DFT results

Calculations on Lu3Cu3Ga8 (Immm) (r2SCAN structure, axes a < b < c) with LAK yield a Sharvin conductance per unit area through the (111) plane of 0.301 ×10¹⁵ S/m².

With LAK, we obtain for Li2Pd (P6/mmm) (r2SCAN structure) (remark: the lattice has imaginary phonons at 295 K in one or more functionals) a Sharvin conductance per unit area through the (0001) plane of 0.835 ×10¹⁵ S/m², a Sharvin conductance per unit area through the (10-10) plane of 0.433 ×10¹⁵ S/m², a Sharvin conductance per unit area through the (11-20) plane of 0.419 ×10¹⁵ S/m² and a Sharvin conductance per unit area through the (10-11) plane of 0.723 ×10¹⁵ S/m².